First-principles data

1. LiYB4 [Cmmm], spin-orbit: if heavy: phonons alone in r2SCAN, at 300 K intrinsic (phonon-limited) resistivity ρ at room temperature 32.24 μΩ·cm, electron mean free path λ at room temperature (r2SCAN, with any SOC correction) 5.9 nm
2. In2HgTe4 [P-42m], temperature: 300, mass of: Hg, mass: 89.2: Boltzmann equation in r2SCAN+rVV10, with Hg's mass set to 89.2 r2SCAN Boltzmann-transport lattice thermal conductivity κ_lat at room temperature, averaged over x, y and z, with the mass of one element artificially changed 2.26 W/(m·K), largest eigenvalue of κ_lat (r2SCAN, phonon BTE, T = 300 K, one element's mass altered) 2.49 W/(m·K), lowest directional κ_L at room temperature (r2SCAN, phonon BTE, mass of one element altered) 1.81 W/(m·K), κ_L,max/κ_L,min at room temperature (r²SCAN, BTE, mass of one element modified) 1.37, r2SCAN BTE isotope-pure κ_ph at room temperature, averaged over directions, with one element assigned a different mass 2.28 W/(m·K), mean relative phonon linewidth at room temperature (BTE, r2SCAN, one element's mass changed) 1.87 %
3. β-B2O3 [Cmc21]: r2SCAN+rVV10 net spin moment 0.0 μ_B/atom
4. BiGeTe3 [Cmc21], temperature: 300: Boltzmann equation in r2SCAN+rVV10 isotropic average of the lattice thermal conductivity tensor at room temperature (Boltzmann transport, r2SCAN meta-GGA) 2.00 W/(m·K), lattice thermal conductivity along the least conductive direction at room temperature (BTE, r2SCAN) 0.80 W/(m·K), highest-to-lowest directional ratio of lattice thermal conductivity κ_l at room temperature obtained by solving the BTE with r2SCAN force constants 3.39, ⟨Γ/ω⟩ (phonon BTE, r2SCAN, 300 K) 1.37 %, r2SCAN BTE coherent share of κ_lat at room temperature 4.35 %
5. CuO [C2/c]: r2SCAN+U crystal density 6.56 g/cc, energy relative to competing phases 33 meV/atom; vs experimental value: CuO (monoclinic, C2/c): density 6.4 g/cm³ (298 K)
6. ZnGeS3 [Cm]: r2SCAN+D4 ΔE_f -0.6 eV per atom
7. BeS [P63mc]: r2SCAN lattice contribution to the thermal conductivity at room temperature, maximized over direction (Boltzmann equation, r2SCAN functional) 116.90 W/(m·K)
8. BiAl4Sb3 [R3m]: HSE06 computed E_g^dir 1.44 eV
9. tetragonal GeP [I4mm]: r2SCAN crystal density 4.79 g/cc, energy relative to competing phases 103 meV/atom, DOS(E_F) 0.20 per eV per atom; vs experimental value: density 4.9 g/cm³ (tetragonal high-pressure phase (distorted NaCl), quenched, X-ray density)
10. Mg4As2O [Fd-3m]: r2SCAN (remark: the magnetic order is undecided) net spin moment 0.1 μ_B/atom
11. VMg2LaN4 [P3121], temperature: 300: r2SCAN κ_L,c(300 K) from DFT (r2SCAN) + phonon BTE 3.21 W/(m·K)
12. Bi2Hg2CaSrNa2 [I-42d]: r2SCAN+rVV10 computed VBM–CBM gap 0.5 eV
13. Cd2HgPoTe2 [P3m1]: r2SCAN+rVV10 compression modulus 41 GPa
14. WRbSbO6 [Ima2]: HSE06 computed VBM–CBM gap 4.4 eV
15. TaBO4 [I41/amd], (1 0 1)-oriented surface: r2SCAN specific surface energy 1.0 J/m^2
16. AlAsO4 [I-4]: r2SCAN maximum zone-center phonon frequency without the nonanalytic correction 980 cm^-1, Raman shift of the strongest line from 120 to 400 cm⁻¹ 359 cm^-1, scattering efficiency S of the strongest band at Raman shifts from 120 to 400 cm⁻¹ 101.8 10⁻⁹ per cm and steradian, integrated intensity of the strongest Raman peak between 120 and 400 cm⁻¹ relative to the whole spectrum 50 %, Raman efficiency summed over all non-longitudinal modes between 120 and 400 cm⁻¹ 141.4 10⁻⁹ per cm and steradian